Q: What does PBEsol give for the band of the Hf-O stretch of OH bonded to Hf (one mode per cell) at the reacting site before the step Hf-O-H* + Hf(NMe2)4 → Hf-O-Hf(NMe2)3* + HNMe2 (earlier: HfCl4 binds at O-H and loses Cl as HCl, then H2O replaces the grafted group's Cl with OH, releasing HCl (three times)) on (101) surface of α-cristobalite SiO2 with 4.9 Q³ silanols/nm² (1.6 nm² cell) (remark: such values missed their lab check in r2SCAN+rVV10; less sure, as it couples to atoms that were held)?
A: The harmonic frequency is 700 cm-1.